r2SCAN+rVV10 shifted to the HSE06 gap gives ordered In0.5Al0.5Te (I-42d) a theoretical absorption onset energy minus bandgap of 0.34 eV, an absorption threshold for vertical transitions at α = 10 μm⁻¹ of 2.38 eV, an α at 589 nm (direct transitions only) of 3.8 per μm and a η_max of an ideal 0.5 μm thick solar cell (direct transitions only) of 18.5 %.
r2SCAN shifted to the HSE06 gap predicts that Ac2AsH2Cl (P-3m1) has a theoretical absorption onset energy minus bandgap of 0.23 eV, an absorption threshold for vertical transitions at α = 10 μm⁻¹ of 2.99 eV, an α at 589 nm (direct transitions only) of 0.076 per μm and a η_max of an ideal 0.5 μm thick solar cell (direct transitions only) of 15.0 %.
r2SCAN+rVV10 shifted to the HSE06 gap gives AcPaS4 (P4/mmm) a theoretical absorption onset energy minus bandgap of 0.79 eV, an absorption threshold for vertical transitions at α = 10 μm⁻¹ of 2.31 eV, an α at 589 nm (direct transitions only) of 0.95 per μm and a η_max of an ideal 0.5 μm thick solar cell (direct transitions only) of 14.8 %.
r2SCAN+rVV10 shifted to the HSE06 gap gives ordered Rb0.5K0.5SnBi (P3m1) a theoretical absorption onset energy minus bandgap of 0.11 eV, an absorption threshold for vertical transitions at α = 10 μm⁻¹ of 1.38 eV, an α at 589 nm (direct transitions only) of 39 per μm and a η_max of an ideal 0.5 μm thick solar cell (direct transitions only) of 0.6 %.